According to DFT-r2SCAN, the (001) surface of Cu3In (Pmmn) has a surface energy σ of 0.98 J m-2. At the DFT-r2SCAN level, the (111) Mn5GeSi2 surface (Amm2) shows a surface energy σ of 1.70 J m-2.